antiperovskite Ni₃ZnC, B(C) center, on 1 of 8 sublattice sites by HSE12s -> density of states within about 0.4 eV of the Fermi level 0.496 states/eV per atom
Sc₈As₃SeS₄ (R-3m), I(S) center (site 1 of 2), on 1 of 8 sublattice sites by HSE06 -> density of states within about 0.4 eV of the Fermi level 0.371 states/eV per atom
Y5AgCu2 (I4/mcm), neutral Y vacancy (12-fold site), 32-atom cell by r2SCAN+SOC -> density of states within about 0.4 eV of the Fermi level 1.116 states/eV per atom
TiBi₂ (Fddd) by r²SCAN -> density of states within about 0.4 eV of the Fermi level 0.529 states/eV per atom
SrYAl₄ (F-43m), neutral Srᵢ center, supercell size: 24 atoms by HISS -> density of states within about 0.4 eV of the Fermi level 0.337 states/eV per atom
Zr₃Zn₃N (Fd-3m), Si(Zn) center (12-fold site), on 1 of 12 sublattice sites by PBEsol -> density of states within about 0.4 eV of the Fermi level 0.620 states/eV per atom
Ti₈C₃P₂N₃ (P-3m1), As(P) center, 25% As doping by HSE06 -> density of states within about 0.4 eV of the Fermi level 0.250 states/eV per atom
Ag₂Cu₃AuI₈ (C2) by r²SCAN -> density of states within about 0.4 eV of the Fermi level 0.745 states/eV per atom, energy of mixing from AgCu2I4 and AgAu2I4 in the I-4 structure 1.299 meV/atom
Sr₂Pt₃AgGe₄ (C222), In(Ge) center (site 3 of 3), on 1 of 12 sublattice sites by MS1 -> density of states within about 0.4 eV of the Fermi level 0.436 states/eV per atom
Zr₂Pd₂Ag₂InAl (P-4m2) by SCAN+rVV10 -> density of states within about 0.4 eV of the Fermi level 0.393 states/eV per atom
Pt₄SSe₄Te₃ (P1), P(Se) center (site 4 of 4), on 1 of 8 sublattice sites by optPBE-vdW (remark: doubtful: the average over energy may be far from the value at the Fermi level itself, and can even change the other way) -> density of states within about 0.4 eV of the Fermi level 0.333 states/eV per atom
Ba₃Zn₄Si₄ (Immm), neutral Znᵢ center, supercell size: 33 atoms by AM05 -> density of states within about 0.4 eV of the Fermi level 0.311 states/eV per atom